DFT results

formula  functional  remark  result
hexagonal WSe2 (0001) grown on cubic PbSe (111)  r2SCAN+rVV10 with HSE06 band edges  -  valence offset (film less substrate) -0.98 eV
a-Ge0.9Y0.1O1.95 on a GaN substrate  dielectric-dependent PBE0  a learned potential made the glass  calculated insulator gap 6.252 eV